Relaxed structures from a DFT study of OH adsorbed on Si(100)-(2×1), with one Br on each dimer atom

They can include metastable forms and reference structures, such as a clean host or a free molecule. Learned potentials proposed many of the starting structures, and made any amorphous part.

A slab (Br8H17OSi56, net moment 1 μB), relaxed in r2SCAN+rVV10 with the first 32 atoms held:
82
Lattice="10.8715 0 0 0 10.8715 0 0 0 28" pbc="T T F"
H 0.806 0.806 5.004
H 6.24 0.804 5
H 1.912 1.912 5.004
H 7.349 1.914 5
H 3.524 3.524 5.004
H 8.958 3.522 5
H 4.63 4.63 5.004
H 10.067 4.632 5
H 0.804 6.24 5
H 6.242 6.242 5.004
H 1.914 7.349 5
H 7.348 7.348 5.004
H 3.522 8.958 5
H 8.959 8.959 5.004
H 4.632 10.067 5
H 10.066 10.066 5.004
Si 0 0 5.927
Si 5.436 0 5.927
Si 2.718 2.718 5.927
Si 8.154 2.718 5.927
Si 0 5.436 5.927
Si 5.436 5.436 5.927
Si 2.718 8.154 5.927
Si 8.154 8.154 5.927
Si 4.077 1.359 7.286
Si 9.513 1.359 7.286
Si 1.359 4.077 7.286
Si 6.795 4.077 7.286
Si 4.077 6.795 7.286
Si 9.513 6.795 7.286
Si 1.359 9.513 7.286
Si 6.795 9.513 7.286
Si 8.131 0.027 8.646
Si 5.451 2.706 8.638
Si 10.852 2.739 8.643
Si 8.167 5.418 8.637
Si 2.696 5.46 8.649
Si 0.03 8.129 8.635
Si 5.417 8.17 8.647
Si 2.744 10.841 8.647
Si 1.367 1.361 9.919
Si 4.084 4.086 9.933
Si 6.796 6.793 9.934
Si 9.529 9.513 9.905
Si 6.783 1.376 10.072
Si 9.502 4.079 10.061
Si 1.355 6.796 10.085
Si 4.074 9.491 10.089
Si 2.719 2.733 11.249
Si 8.177 8.16 11.227
Si 0.012 10.866 11.235
Si 5.443 5.434 11.272
Si 5.427 0.009 11.458
Si 8.148 2.733 11.47
Si 10.845 5.443 11.46
Si 2.712 8.134 11.511
Si 9.57 1.29 12.689
Si 3.976 1.4 12.722
Si 1.361 3.99 12.664
Si 9.438 6.861 12.737
Si 6.896 9.489 12.67
Si 1.295 9.582 12.742
Si 6.744 4.152 12.762
Si 4.174 6.732 12.76
Si 0.456 2.228 13.906
Si 4.975 3.117 13.941
Si 5.955 7.758 13.899
Si 10.368 8.664 13.93
Si 8.674 10.37 13.92
Si 2.166 0.535 13.959
Si 7.626 6.002 13.973
Si 3.846 5.145 14.491
Br 1.911 5.304 15.587
O 4.958 5.621 15.614
Br 5.264 8.663 15.811
Br 5.687 2.409 15.955
Br 10.604 2.642 15.967
Br 2.59 0.187 16.113
Br 8.224 5.549 16.074
Br 0.019 8.261 16.053
Br 8.223 10.764 16.056
H 5.333 4.942 16.192
